First-principles data

Compound & Case & Functional & Remark & Result \\
\hline
the reaction CCHCC(O)CH2CH2CC* → CCCH2CH2CO* + CCHC* on Ir(100) & - & harmonic transition-state theory on r2SCAN+rVV10//rev-vdW-DF2 & the same calculation in rev-vdW-DF2 missed its lab check on barriers & log10(kf/s⁻¹) at 200 °C 2.7; log10(kf/s⁻¹) at 300 °C 4.6; log10(kf/s⁻¹) at 400 °C 6.0; log10 of the backward rate constant in site⁻¹ s⁻¹ at 300 °C and unit coverages 5.0 \\
decomposition of surface-bound SiH(CH3)3 to surface-bound Si(CH3)3 and H on Mo(110) with 5.3 coadsorbed Br atoms per nm² & simulation cell of 1.12 nm² in the surface plane & harmonic transition-state theory on RPBE//rev-vdW-DF2 & the layer rearranges into a higher form than its reference, and a lower one may exist; may be too fast, as any rise to the separated fragments isn't counted; the reactant is unbound in this method, so this means little & log10(kf/s⁻¹) at 200 °C 7.2; log10(kf/s⁻¹) at 300 °C 8.0; log10(kf/s⁻¹) at 400 °C 8.5 \\
the reaction CH3NH2* → CH3NH* + H* on Si/Ti-terminated Ti5Si3(0001) & - & harmonic transition-state theory on r2SCAN+rVV10//rev-vdW-DF2 & the same calculation in rev-vdW-DF2 missed its lab check on barriers; run without spin, with rev-vdW-DF2's change with spin added; the program warned about an electronic state & log10(kf/s⁻¹) at 200 °C 6.8; log10(kf/s⁻¹) at 300 °C 7.8; log10(kf/s⁻¹) at 400 °C 8.5; log10 of the backward rate constant in site⁻¹ s⁻¹ at 300 °C and unit coverages -9.1; base-10 logarithm of the reactive sticking coefficient at 300 °C 0.0 \\
the reaction Pt(CH3)3(Cp)* → Pt(CH3)3* + (Cp)* on Si-terminated PtSi(011) (axes b < a < c) precovered with 5.7 I per nm² & 1.58 nm² cell & harmonic transition-state theory on r2SCAN+rVV10//rev-vdW-DF2 & the same calculation in rev-vdW-DF2 missed its lab check on clean surfaces' barriers; the surface itself rearranges; the layer rearranges into a higher form than its reference, and a lower one may exist; may be too fast, as any rise to the separated fragments isn't counted & log10(kf/s⁻¹) at 200 °C -1.0; log10(kf/s⁻¹) at 300 °C 1.2; log10(kf/s⁻¹) at 400 °C 2.7; base-10 logarithm of the reaction probability per incident gas molecule at 300 °C, if not blocked by the layer -12.7 \\
the reaction AlClI3* → AlClI2* + I* on Al-terminated D023-ZrAl3(110) & - & harmonic transition-state theory on rev-vdW-DF2 & this method missed its lab check on barriers; an earlier saddle may be higher & log10(kf/s⁻¹) at 200 °C 12.5; log10(kf/s⁻¹) at 300 °C 12.5; log10(kf/s⁻¹) at 400 °C 12.5; log10 of the backward rate constant in site⁻¹ s⁻¹ at 300 °C and unit coverages 1.1 \\
the reaction Ru(dmbd)(CO)3* → Ru(dmbd)(CO)2* + CO* on Ru(0001) precovered with 7.5 NH per nm² & 1.59 nm² cell, dmbd: 2,3-dimethylbutadiene & harmonic transition-state theory on optB88-vdW//rev-vdW-DF2 & the same calculation in rev-vdW-DF2 missed its lab check on clean surfaces' barriers; a ligand is bound by another atom than usual; the layer has a lower arrangement that the search missed; may be too fast, as any rise to the separated fragments isn't counted & log10(kf/s⁻¹) at 200 °C 12.3; log10(kf/s⁻¹) at 300 °C 12.6; log10(kf/s⁻¹) at 400 °C 12.8 \\
reaction Cu(hfac)2* → Cu(hfac)* + hfac* on Al-terminated θ-CuAl2(001) precovered with 10.9 H per nm² & 1.83 nm² cell, hfac: hexafluoroacetylacetonate & harmonic transition-state theory on r2SCAN+rVV10//rev-vdW-DF2 & the same calculation in rev-vdW-DF2 missed its lab check on clean surfaces' barriers; the surface itself rearranges; the layer rearranges into a higher form than its reference, and a lower one may exist; it may split as it lands; the saddle has no imaginary mode on a rigid slab; may be too fast, as any rise to the separated fragments isn't counted & log10(kf/s⁻¹) at 200 °C 11.4; log10(kf/s⁻¹) at 300 °C 11.6; log10(kf/s⁻¹) at 400 °C 11.7 \\
elementary step *NO → *N + *O on the Al/Ru-terminated (110) surface of RuAl & - & harmonic transition-state theory on rev-vdW-DF2 & this method missed its lab check on barriers & log10(kf/s⁻¹) at 200 °C 10.1; log10(kf/s⁻¹) at 300 °C 10.5; log10(kf/s⁻¹) at 400 °C 10.7; log10 of the backward rate constant in site⁻¹ s⁻¹ at 300 °C and unit coverages -7.9 \\
RhCl(CO)2* + H* → Rh(CO)2* + HCl* on Al/Rh-terminated RhAl(110) with 11.9 H/nm² precoverage & simulation cell of 1.01 nm² in the surface plane & harmonic transition-state theory on rev-vdW-DF2 & this method missed its lab check on clean surfaces' barriers; may be too fast, as any rise to the separated fragments isn't counted & base-10 logarithm of the per-site forward rate constant in s⁻¹ at 200 °C and unit coverages 0.8; base-10 logarithm of the per-site forward rate constant in s⁻¹ at 300 °C and unit coverages 3.1; base-10 logarithm of the per-site forward rate constant in s⁻¹ at 400 °C and unit coverages 4.7 \\
reaction Al(EtCp)Cl2* → Al(EtCp)Cl* + Cl* on Al/Ir-terminated IrAl(110) & - & harmonic transition-state theory on rev-vdW-DF2 & this method missed its lab check on barriers; an adsorbate's ring lies on the surface, and has nearly left its metal & log10(kf/s⁻¹) at 200 °C 8.5; log10(kf/s⁻¹) at 300 °C 9.3; log10(kf/s⁻¹) at 400 °C 9.8; log10 of the backward rate constant in site⁻¹ s⁻¹ at 300 °C and unit coverages 8.8 \\
elementary step acac* + H2O* -> Hacac* + OH* on the Cu(111) surface & Hacac: acetylacetone (enol), acac: acetylacetonate & harmonic transition-state theory on optB88-vdW//rev-vdW-DF2 & the same calculation in rev-vdW-DF2 missed its lab check on barriers; a lower minimum lies just before the saddle & base-10 logarithm of the per-site forward rate constant in s⁻¹ at 200 °C and unit coverages 11.4; base-10 logarithm of the per-site forward rate constant in s⁻¹ at 300 °C and unit coverages 11.3; base-10 logarithm of the per-site forward rate constant in s⁻¹ at 400 °C and unit coverages 11.2 \\
SiBr3Cl(ads) → SiBr3(ads) + Cl(ads) on clean Si-terminated ZrSi2(021), axes c < a < b & - & harmonic transition-state theory on rev-vdW-DF2 & this method missed its lab check on barriers; DFT didn't follow the whole path & log10(kf/s⁻¹) at 200 °C 10.3; log10(kf/s⁻¹) at 300 °C 10.7; log10(kf/s⁻¹) at 400 °C 10.9; log10 of the backward rate constant in site⁻¹ s⁻¹ at 300 °C and unit coverages -4.6; base-10 logarithm of the reactive sticking coefficient at 300 °C -2.5 \\